Simulation summary

CaTi2O5 (space group Cmcm) by HSE06, on the structure from r²SCAN, of the electrons alone, at long wavelengths -> birefringence in HSE06 0.057, refractive index in HSE06 2.152
V6Mo5Fe (space group Immm) by DFT-r2SCAN -> redness a* less yellowness b* -4.3
Sr2Pd4Tl3 (space group Cmce) by DFT-r2SCAN -> resistivity at 300 K 43.2 μΩ cm
InGa2Te3 (space group C2/m, No. 12) by strained cells' levels (r²SCAN, without spin-orbit coupling) -> electrons' deformation potential 2.3 eV
Tl2AlF5 (space group P4/mmm, No. 123) by DFT-r2SCAN -> magnetic moment 0.00 μB/atom
Fe3Ni4H (space group I4/mmm) by DFT-r2SCAN -> bulk modulus 199 GPa
ZrNbSn (space group I4/mmm, No. 139) by DFT-r2SCAN -> ratio of the second-greatest to the greatest of the three principal plasma energies 1, share of sunlight that a flat surface absorbs 44 %, transmittance of daylight through a film 200 nm thick 0.00 %, plasmonic quality −ε1/ε2 at 555 nm 0.01, reflectance at 555 nm 53 %, contrast of the reflectance between polarisations at 555 nm 2 points
LiSiS2 (space group P2/m) by r²SCAN+rVV10 -> formation energy -1.02 eV/atom